{"formula": "chalcopyrite AgInSe2", "case": "silicon dopant on an indium site (Si_In), substitution level 1/10", "xc": "r2SCAN", "remark": "doubtful", "ΔE_sub [eV]": 1.78}
{"formula": "ZrTi3N4", "sg": "#139", "case": "carbon dopant on a nitrogen site (C_N) (next to 4 Ti and 2 Zr), substitution level 1/16", "xc": "r2SCAN", "ΔE_sub [eV]": 1.60}